Calculated properties

Crystal	Space group	Case	Functional	Calculated absorption onset relative to the band gap [eV]	Refractive index at 589 nm	Birefringence Δn at 589 nm
K2TiO3	Cmcm	gap: HSE06, wavelength: 589, thickness: 500	an independent-particle absorption spectrum (r²SCAN, shifted to HSE06's gap)	0.03	1.81	0.071